According to transition-state theory with Eckart tunneling on PW6B95-D3(BJ)//ωB97X-D3(BJ), the protolytic elimination of HF from Nb(OH)F4 + H2O to form Nb(OH)2F3 in the gas phase (remark: the same calculation in ωB97M-V missed its lab check on rates) has a log10 of the rate constant in cm³ molecule⁻¹ s⁻¹ (100 °C, high-pressure limit) of -15.6, a log10 of the rate constant in cm³ molecule⁻¹ s⁻¹ (200 °C, high-pressure limit) of -15.2, a log10 of the rate constant in cm³ molecule⁻¹ s⁻¹ (300 °C, high-pressure limit) of -14.9 and a log10 of the rate constant in cm³ molecule⁻¹ s⁻¹ (400 °C, high-pressure limit) of -14.7.
According to transition-state theory with Eckart tunneling on PW6B95-D3(BJ)//ωB97X-D3(BJ), the exchange reaction HfH3(CH3O)(g) + SiH4(g) → HfH4(g) + SiH3OCH3(g) (remark: not checked against measurements; in ωB97M-V at 300 °C it's limited by the products' separation, so only an upper bound) has a log10 of the rate constant in cm³ molecule⁻¹ s⁻¹ (100 °C, high-pressure limit) of -29.3, a log10 of the rate constant in cm³ molecule⁻¹ s⁻¹ (200 °C, high-pressure limit) of -25.0, a log10 of the rate constant in cm³ molecule⁻¹ s⁻¹ (300 °C, high-pressure limit) of -22.2 and a log10 of the rate constant in cm³ molecule⁻¹ s⁻¹ (400 °C, high-pressure limit) of -20.2.
According to transition-state theory with Eckart tunneling on ωB97M-V//ωB97X-D3(BJ), the gas-phase protolysis WH2Cp2 + CH3CH2OH → WH(CH3CH2O)Cp2 + H2 (remark: this method missed its lab check on rates) has a log10 of the rate constant in cm³ molecule⁻¹ s⁻¹ (100 °C, high-pressure limit) of -46.2, a log10 of the rate constant in cm³ molecule⁻¹ s⁻¹ (200 °C, high-pressure limit) of -39.6, a log10 of the rate constant in cm³ molecule⁻¹ s⁻¹ (300 °C, high-pressure limit) of -35.3 and a log10 of the rate constant in cm³ molecule⁻¹ s⁻¹ (400 °C, high-pressure limit) of -32.2.
According to transition-state theory with Eckart tunneling on PBE0-D3(BJ)//ωB97X-D3(BJ), the protolytic elimination of CH4 from Ta(CH3)2Cl2F + HF to form Ta(CH3)Cl2F2 in the gas phase (remark: the same calculation in ωB97M-V missed its lab check on rates) has a log10 of the rate constant in cm³ molecule⁻¹ s⁻¹ (100 °C, high-pressure limit) of -15.4, a log10 of the rate constant in cm³ molecule⁻¹ s⁻¹ (200 °C, high-pressure limit) of -15.0, a log10 of the rate constant in cm³ molecule⁻¹ s⁻¹ (300 °C, high-pressure limit) of -14.7 and a log10 of the rate constant in cm³ molecule⁻¹ s⁻¹ (400 °C, high-pressure limit) of -14.4.
According to transition-state theory with Eckart tunneling on r2SCAN-D4//ωB97X-D3(BJ), the gas-phase protolysis RhF6 + CH3CH2OH → Rh(CH3CH2O)F5 + HF (remark: the same calculation in ωB97M-V missed its lab check on rates; in ωB97M-V at 300 °C it's limited by collisions, so only an upper bound; needs a change of spin, so may be far slower; overstated, as the saddle lies below the reactants) has a log10 of the rate constant in cm³ molecule⁻¹ s⁻¹ (100 °C, quartet path, high-pressure limit) of -16.5, a log10 of the rate constant in cm³ molecule⁻¹ s⁻¹ (200 °C, quartet path, high-pressure limit) of -15.6, a log10 of the rate constant in cm³ molecule⁻¹ s⁻¹ (300 °C, quartet path, high-pressure limit) of -15.0 and a log10 of the rate constant in cm³ molecule⁻¹ s⁻¹ (400 °C, quartet path, high-pressure limit) of -14.6.
According to transition-state theory with Eckart tunneling on r2SCAN-D4//ωB97X-D3(BJ), Mo(N(CH3)2)4 + Si2H6 → Mo(N(CH3)2)3(SiH3) + SiH3N(CH3)2 (silylation, gas phase) (remark: not checked against measurements; needs a change of spin, so may be far slower; another path may be far faster) has a log10 of the rate constant in cm³ molecule⁻¹ s⁻¹ (100 °C, singlet path, high-pressure limit) of -25.5, a log10 of the rate constant in cm³ molecule⁻¹ s⁻¹ (200 °C, singlet path, high-pressure limit) of -23.4, a log10 of the rate constant in cm³ molecule⁻¹ s⁻¹ (300 °C, singlet path, high-pressure limit) of -22.0 and a log10 of the rate constant in cm³ molecule⁻¹ s⁻¹ (400 °C, singlet path, high-pressure limit) of -21.0.
At the transition-state theory with Eckart tunneling on CCSD(T)//ωB97X-D3(BJ) level, the protolytic elimination of HBr from BBr(NH2)2 + NH3 to form B(NH2)3 in the gas phase (remark: the same calculation in ωB97M-V missed its lab check on rates; its basis overbinds saddles with such heavy atoms, so the barrier is probably too low) shows a log10 of the rate constant in cm³ molecule⁻¹ s⁻¹ (100 °C, high-pressure limit) of -17.3, a log10 of the rate constant in cm³ molecule⁻¹ s⁻¹ (200 °C, high-pressure limit) of -16.5, a log10 of the rate constant in cm³ molecule⁻¹ s⁻¹ (300 °C, high-pressure limit) of -15.9 and a log10 of the rate constant in cm³ molecule⁻¹ s⁻¹ (400 °C, high-pressure limit) of -15.5.
According to transition-state theory with Eckart tunneling on PBE0-D3(BJ)//ωB97X-D3(BJ), the gas-phase protolysis TiHCpCl2 + H2 → TiH2CpCl + HCl (remark: the same calculation in ωB97M-V missed its lab check on rates) has a log10 of the rate constant in cm³ molecule⁻¹ s⁻¹ (100 °C, high-pressure limit) of -34.7, a log10 of the rate constant in cm³ molecule⁻¹ s⁻¹ (200 °C, high-pressure limit) of -29.8, a log10 of the rate constant in cm³ molecule⁻¹ s⁻¹ (300 °C, high-pressure limit) of -26.5 and a log10 of the rate constant in cm³ molecule⁻¹ s⁻¹ (400 °C, high-pressure limit) of -24.3.
According to transition-state theory with Eckart tunneling on r2SCAN-D4//ωB97X-D3(BJ), the protolytic elimination of HCl from MoHCl3 + H2 to form MoH2Cl2 in the gas phase (remark: the same calculation in ωB97M-V missed its lab check on rates) has a log10 of the rate constant in cm³ molecule⁻¹ s⁻¹ (100 °C, high-pressure limit) of -28.8, a log10 of the rate constant in cm³ molecule⁻¹ s⁻¹ (200 °C, high-pressure limit) of -25.1, a log10 of the rate constant in cm³ molecule⁻¹ s⁻¹ (300 °C, high-pressure limit) of -22.7 and a log10 of the rate constant in cm³ molecule⁻¹ s⁻¹ (400 °C, high-pressure limit) of -20.9.
According to transition-state theory with Eckart tunneling on PW6B95-D3(BJ)//ωB97X-D3(BJ), the gas-phase reaction WOCl4 + CH3CH(CH3)OH → WO(CH3CH(CH3)O)Cl3 + HCl (remark: the same calculation in ωB97M-V missed its lab check on rates; overstated, as the saddle lies below the reactants) has a log10 of the rate constant in cm³ molecule⁻¹ s⁻¹ (100 °C, high-pressure limit) of -14.5, a log10 of the rate constant in cm³ molecule⁻¹ s⁻¹ (200 °C, high-pressure limit) of -14.7, a log10 of the rate constant in cm³ molecule⁻¹ s⁻¹ (300 °C, high-pressure limit) of -14.7 and a log10 of the rate constant in cm³ molecule⁻¹ s⁻¹ (400 °C, high-pressure limit) of -14.8.
According to transition-state theory with Eckart tunneling on r2SCAN-D4//ωB97X-D3(BJ), the gas-phase ligand exchange Al(CH3CH(CH3)O)(CH3)2 + SiCl(CH3)3 → Al(CH3)2Cl + Si(CH3)3(OCH(CH3)2) (remark: not checked against measurements; overstated, as the saddle lies below the reactants) has a log10 of the rate constant in cm³ molecule⁻¹ s⁻¹ (100 °C, high-pressure limit) of -16.0, a log10 of the rate constant in cm³ molecule⁻¹ s⁻¹ (200 °C, high-pressure limit) of -16.2, a log10 of the rate constant in cm³ molecule⁻¹ s⁻¹ (300 °C, high-pressure limit) of -16.2 and a log10 of the rate constant in cm³ molecule⁻¹ s⁻¹ (400 °C, high-pressure limit) of -16.3.
At the transition-state theory with Eckart tunneling on PW6B95-D3(BJ)//ωB97X-D3(BJ) level, the gas-phase ligand exchange Cu(dmap)2 + AlCl3 → Cu(dmap)Cl + Al(dmap)Cl2 (dmap: 1-dimethylamino-2-propoxide) (remark: not checked against measurements; in ωB97M-V at 300 °C it's limited by collisions, so only an upper bound; overstated, as the saddle lies below the reactants; the pair may be trapped as a complex) shows a log10 of the rate constant in cm³ molecule⁻¹ s⁻¹ (100 °C, high-pressure limit) of -9.6, a log10 of the rate constant in cm³ molecule⁻¹ s⁻¹ (200 °C, high-pressure limit) of -9.6, a log10 of the rate constant in cm³ molecule⁻¹ s⁻¹ (300 °C, high-pressure limit) of -9.5 and a log10 of the rate constant in cm³ molecule⁻¹ s⁻¹ (400 °C, high-pressure limit) of -9.5.